DFT results

When the Hf_Al–Y_Al center in sapphire (Al2O3) (minimum-energy configuration at every charge state) is calculated with DD-r2SCAN (remark: not checked against measurements), the relaxation volume of the defect with charge 0 is 25.1 Å3.
We ran r2SCAN meta-GGA on the Ag_Ga defect in Ga1 P1 (minimum-energy configuration at every charge state) (remark: not checked against measurements) and found that its relaxation volume ΔV_rel of the -1 charge state, Fermi energy at the valence band edge is 4.0 Å3, its ΔV_rel (q = -1, EF = EC) is 7.0 Å3, its gradient of formation energy against tensile biaxial strain, (001) plane, charge -1, p-type limit (EF at VBM) is -25 meV/%, its rate of change of the formation energy with uniaxial-stress tensile strain along [110], q = -1, Fermi energy at the valence band edge, lowest value over orientations is -12 meV/% and its max. dE_f/dε over orientations (uniaxial stress ∥ [110], tensile ε > 0, q = -1, EF = E_VBM) is -12 meV/%.
When the B_C–O_C center in cubic diamond (C) (minimum-energy configuration at every charge state) is calculated with DD-r2SCAN, the relaxation volume ΔV_rel of the +1 charge state, Fermi energy at the valence band edge is 2.8 Å3, the ΔV_rel (q = +1, EF = EC) is 3.7 Å3, the gradient of formation energy against tensile biaxial strain, (001) plane, charge +1, p-type limit (EF at VBM) is -145 meV/%, the rate of change of the formation energy with uniaxial-stress tensile strain along [110], q = +1, Fermi energy at the valence band edge, lowest value over orientations is -81 meV/% and the max. dE_f/dε over orientations (uniaxial stress ∥ [110], tensile ε > 0, q = +1, EF = E_VBM) is -63 meV/%.
We ran r2SCAN meta-GGA on the Ga_In–Ga_In center in bixbyite In2O3 (minimum-energy configuration at every charge state) (remark: the pair may not be bound; not checked against measurements) and found that its relaxation volume of the defect with charge 0 is -16.5 Å3, its minimum dE_f/dε over defect orientations for biaxial tensile strain in the (001) plane, charge state 0 is 163 meV/%, its max. slope of formation energy vs. (001) biaxial tensile strain across orientational variants of the defect, charge 0 is 189 meV/%, its minimum ∂E_form/∂ε over orientations, uniaxial tension along [110] with lateral relaxation, charge state 0 is 32 meV/% and its strain derivative of the defect formation energy for uniaxial stress along [110] (tensile strain positive), charge state 0, maximum over defect orientations is 78 meV/%.
When B on Al's site next to Hf on Al's site in wurtzite AlN [P63mc] (in its lowest form at each charge) is calculated with HSE06 hybrid DFT (remark: not checked against measurements), the relaxation volume of the defect with charge 0 is -1.6 Å3, the strain derivative of the formation energy in charge state 0 under tensile biaxial strain in the (001) plane is -56 meV/%, the minimum ∂E_form/∂ε over orientations, uniaxial tension along [100] with lateral relaxation, charge state 0 is -48 meV/% and the strain derivative of the defect formation energy for uniaxial stress along [100] (tensile strain positive), charge state 0, maximum over defect orientations is 2 meV/%.
When the S_i defect in CuAu-I ordered InGaAs2 (chemically ordered alloy, most stable configuration on the diffusion path) is calculated with r2SCAN meta-GGA (remark: a rival form or path lies close; not checked against measurements), the relaxation volume of the defect with charge 0 is 21.9 Å3.
We ran DFT (PBEsol) on In on Zr's site next to a vacancy of Zr in rock-salt ZrN [Fm-3m] (in the lowest form on its migration path) (remark: a rival form or path lies close; not checked against measurements) and found that its defect relaxation volume is -1.2 Å3.
When the Hf_Si–Hf_Si center in beta-Si3N4 [P63/m] (minimum-energy configuration at every charge state) is calculated with HSE06 hybrid DFT (remark: not checked against measurements), the relaxation volume ΔV_rel of the -2 charge state, Fermi energy at the valence band edge is 24.0 Å3, the ΔV_rel (q = -2, EF = EC) is 19.6 Å3, the gradient of formation energy against tensile biaxial strain, (001) plane, charge -2, p-type limit (EF at VBM) is -460 meV/%, the rate of change of the formation energy with uniaxial-stress tensile strain along [100], q = -2, Fermi energy at the valence band edge, lowest value over orientations is -192 meV/% and the max. dE_f/dε over orientations (uniaxial stress ∥ [100], tensile ε > 0, q = -2, EF = E_VBM) is -39 meV/%.
When the Ca_Ga–Vac_O center in beta-Ga2O3 [C2/m] (minimum-energy configuration at every charge state) is calculated with HSE06 hybrid DFT (remark: not checked against measurements), the relaxation volume ΔV_rel of the +1 charge state, Fermi energy at the valence band edge is 9.8 Å3, the ΔV_rel (q = +1, EF = EC) is 17.2 Å3, the gradient of formation energy against tensile biaxial strain, (001) plane, charge +1, p-type limit (EF at VBM) is -119 meV/% and the strain derivative of the defect formation energy under uniaxial tension along [100], charge state +1, Fermi level at the VBM is -36 meV/%.
We ran DFT (PBEsol) on the B_i defect in N2 O1 Si2 [Cmc21] (at the global minimum of its migration energy profile) (remark: a rival form or path lies close; not checked against measurements) and found that its relaxation volume ΔV_rel of the +3 charge state, Fermi energy at the valence band edge is -8.7 Å3 and its ΔV_rel (q = +3, EF = EC) is 22.5 Å3.
When the Mo_Ga defect in As1 Ga1 (minimum-energy configuration at every charge state) is calculated with HSE06 hybrid DFT (remark: the spin is unsure), the relaxation volume of the defect with charge 0 is 2.5 Å3, the minimum dE_f/dε over defect orientations for biaxial tensile strain in the (001) plane, charge state 0 is -20 meV/%, the max. slope of formation energy vs. (001) biaxial tensile strain across orientational variants of the defect, charge 0 is 1 meV/%, the minimum ∂E_form/∂ε over orientations, uniaxial tension along [110] with lateral relaxation, charge state 0 is -10 meV/% and the strain derivative of the defect formation energy for uniaxial stress along [110] (tensile strain positive), charge state 0, maximum over defect orientations is 0 meV/%.
We ran r2SCAN meta-GGA on the Mo_W–Vac_W center in W (at the global minimum of its migration energy profile) (remark: a rival form or path lies close; the same calculation in PBEsol missed its lab check) and found that its defect relaxation volume is -5.7 Å3.
We ran HSEsol on the Cd_Ga–Si_Ga center in Ga1 N1 (minimum-energy configuration at every charge state) (remark: not checked against measurements) and found that its relaxation volume ΔV_rel of the +1 charge state, Fermi energy at the valence band edge is 3.0 Å3, its ΔV_rel (q = +1, EF = EC) is 8.9 Å3, its gradient of formation energy against tensile biaxial strain, (001) plane, charge +1, p-type limit (EF at VBM) is -72 meV/%, its rate of change of the formation energy with uniaxial-stress tensile strain along [100], q = +1, Fermi energy at the valence band edge, lowest value over orientations is -66 meV/% and its max. dE_f/dε over orientations (uniaxial stress ∥ [100], tensile ε > 0, q = +1, EF = E_VBM) is 9 meV/%.
When the Al_Si–Ti_Hf center in zircon-type HfSiO4 (minimum-energy configuration at every charge state) is calculated with DD-r2SCAN (remark: not checked against measurements), the relaxation volume ΔV_rel of the -1 charge state, Fermi energy at the valence band edge is -1.8 Å3, the ΔV_rel (q = -1, EF = EC) is -5.7 Å3, the gradient of formation energy against tensile biaxial strain, (001) plane, charge -1, p-type limit (EF at VBM) is 137 meV/%, the rate of change of the formation energy with uniaxial-stress tensile strain along [100], q = -1, Fermi energy at the valence band edge, lowest value over orientations is 62 meV/% and the max. dE_f/dε over orientations (uniaxial stress ∥ [100], tensile ε > 0, q = -1, EF = E_VBM) is 68 meV/%.
When the Al_Zr–Ti_Hf center in Hf1 O4 Zr1 [Pc] (ordered phase of the alloy, minimum-energy defect configuration at each q) is calculated with HSE06 hybrid DFT (remark: the pair may not be bound; not checked against measurements), the relaxation volume ΔV_rel of the -3 charge state, Fermi energy at the valence band edge is 2.9 Å3 and the ΔV_rel (q = -3, EF = EC) is -2.3 Å3.
When Ir on In's site in zinc-blende InP [F-43m] (in its lowest form at each charge) is calculated with HSE06 hybrid DFT (remark: the spin is unsure), the relaxation volume ΔV_rel of the -1 charge state, Fermi energy at the valence band edge is -15.2 Å3, the ΔV_rel (q = -1, EF = EC) is -29.3 Å3, the gradient of formation energy against tensile biaxial strain, (001) plane, charge -1, p-type limit (EF at VBM) is 61 meV/% and the strain derivative of the defect formation energy under uniaxial tension along [110], charge state -1, Fermi level at the VBM is 30 meV/%.
We ran r2SCAN meta-GGA on the Pd_i defect in rutile GeO2 [P42/mnm] (at the global minimum of its migration energy profile) (remark: a rival form or path lies close; not checked against measurements) and found that its relaxation volume of the defect with charge 0 is 20.4 Å3.
When I bound to the Ni vacancy in Al1 Ni1 [Pm-3m] (I coordinated by 8 Al and 6 Ni) is calculated with r2SCAN meta-GGA (remark: rough, from a coarse k-mesh), the defect relaxation volume is 20.0 Å3.
When the La_Zr–Nb_Zr center in monoclinic ZrO2 [P21/c] (minimum-energy configuration at every charge state) is calculated with r2SCAN meta-GGA (remark: the pair may not be bound; not checked against measurements), the relaxation volume ΔV_rel of the -2 charge state, Fermi energy at the valence band edge is 16.0 Å3 and the ΔV_rel (q = -2, EF = EC) is 15.8 Å3.
We ran r2SCAN meta-GGA on the P_C–Sc_Si center in 4H-SiC (minimum-energy configuration at every charge state) (remark: not checked against measurements) and found that its relaxation volume ΔV_rel of the +1 charge state, Fermi energy at the valence band edge is 19.9 Å3, its ΔV_rel (q = +1, EF = EC) is 20.2 Å3, its gradient of formation energy against tensile biaxial strain, (001) plane, charge +1, p-type limit (EF at VBM) is -668 meV/%, its rate of change of the formation energy with uniaxial-stress tensile strain along [100], q = +1, Fermi energy at the valence band edge, lowest value over orientations is -268 meV/% and its max. dE_f/dε over orientations (uniaxial stress ∥ [100], tensile ε > 0, q = +1, EF = E_VBM) is -264 meV/%.
We ran DFT (PBEsol) on the Mn_Ti–Vac_Ti center in alpha-Ti (at the global minimum of its migration energy profile) (remark: a rival form or path lies close; this method missed its lab check) and found that its defect relaxation volume is -12.1 Å3.
We ran HSE06 hybrid DFT on Sb on Si's site next to Zn on Si's site in diamond cubic Si [Fd-3m] (in its lowest form at each charge) and found that its relaxation volume ΔV_rel of the -1 charge state, Fermi energy at the valence band edge is 13.2 Å3, its ΔV_rel (q = -1, EF = EC) is 16.0 Å3, its gradient of formation energy against tensile biaxial strain, (001) plane, charge -1, p-type limit (EF at VBM) is -101 meV/%, its rate of change of the formation energy with uniaxial-stress tensile strain along [110], q = -1, Fermi energy at the valence band edge, lowest value over orientations is -52 meV/% and its max. dE_f/dε over orientations (uniaxial stress ∥ [110], tensile ε > 0, q = -1, EF = E_VBM) is -43 meV/%.
We ran DD-r2SCAN on the Ca_Y–H_i center in cubic Y2O3 (minimum-energy configuration at every charge state) (remark: not checked against measurements) and found that its relaxation volume ΔV_rel of the +1 charge state, Fermi energy at the valence band edge is 6.1 Å3 and its ΔV_rel (q = +1, EF = EC) is 10.8 Å3.
When the Sr_La–Sr_La center in rhombohedral perovskite LaAlO3 (minimum-energy configuration at every charge state) is calculated with DD-r2SCAN (remark: rough, as the host's stress is far from linear; the pair may not be bound; not checked against measurements), the relaxation volume ΔV_rel of the -2 charge state, Fermi energy at the valence band edge is 0.8 Å3, the ΔV_rel (q = -2, EF = EC) is 3.5 Å3, the gradient of formation energy against tensile biaxial strain, (001) plane, charge -2, p-type limit (EF at VBM) is 18 meV/%, the rate of change of the formation energy with uniaxial-stress tensile strain along [100], q = -2, Fermi energy at the valence band edge, lowest value over orientations is -8 meV/% and the max. dE_f/dε over orientations (uniaxial stress ∥ [100], tensile ε > 0, q = -2, EF = E_VBM) is 14 meV/%.